Computed values

[DFT (PBEsol)] Sn3GeSe8 (C2): E_form = -0.3 eV per atom
[r2SCAN meta-GGA] Cu4SiGeTe6 (Cm, #8): DOS within ~0.4 eV of EF = 0.196 states/eV per atom
[r2SCAN meta-GGA] Pb5CdS6 (C2/m, #12): E_form = -0.7 eV per atom
[PBEsol+DMFT] delafossite CuAlO2 (R-3m, #166), +2% [0001] uniaxial strain, lateral dimensions fixed: highest long-lived on-site d-electron moment in the paramagnetic (PM) phase = 0.006 Bohr magnetons, maximum instantaneous local moment of a d shell = 0.352 Bohr magnetons
[PET-OMAD-S (machine-learned potential)] Cu2InGaSe2Te2 (C2, #5), +3% equibiaxial strain in (001) (remark: without LO-TO splitting): top zone-centre optical mode = 197 cm^-1
[r2SCAN meta-GGA] Zn5Hg3S8 (P3m1, #156): ρ = 5.637 g/cm3, mean nearest-neighbour (NN) spacing = 2.379 Å, length of lattice vector a = 3.921 Å, unit-cell parameter c = 26.22 Å, ⟨dNN⟩ (Zn site, 4-fold coordination) = 2.367 Å
[vdW-DF3-opt1] Fe2SiGe (P4/mmm, #123): Debye temperature from elastic constants = 487.1 K
[r2SCAN meta-GGA] Ca6Mg3CdAl2 (I4mm, #107): E_form = -0.2 eV per atom